amorphous InGaZnO4 of low density (4.75 g/cm³), Ga atom (bonded to 4 O; 2.95 Å from the defect) at an O vacancy holding one H (charge +1; as H on metal; the missing O was bonded to 1 In, 2 Ga and 1 Zn; nearest metals Ga at 1.9 Å, Ga at 2.2 Å, In at 2.3 Å, Zn at 2.5 Å and Ga at 3.0 Å) / r²SCAN (remark: such values missed their lab check; a learned potential made the glass) / ⁷¹Ga quadrupole coupling constant (C_Q) -14.2 MHz / EFG asymmetry parameter η 0.63
(101)-oriented α-cristobalite SiO₂ with a single-silanol surface concentration of 4.9 × 10¹⁴ cm⁻², O atom (in C3H11HfO3Si; bonded to H and Hf; accepting an H bond from O; one of 2 alike) of the adsorbed product of the step Hf-O-H* + SiMe3(NMe2) → Hf-O-SiMe3* + HNMe2 (earlier: HfCl4 binds at O-H and loses Cl as HCl, then H2O replaces the grafted group's Cl with OH, releasing HCl (three times)), coverage 0.61 per nm² / r²SCAN ΔSCF on r²SCAN+rVV10 geometries (remark: not checked against measurements; the product may have lower forms) / oxygen 1s core-electron binding energy shift (ΔCEBE) from O bonded to 2 H in gaseous H₂O -2.26 eV / initial-state O 1s chemical shift referenced to O bonded to 2 H atoms in the free H₂O molecule 0.29 eV / O 1s BE shift due to final-state effects, referenced to O with 2 bonded H neighbors in H₂O vapor -2.55 eV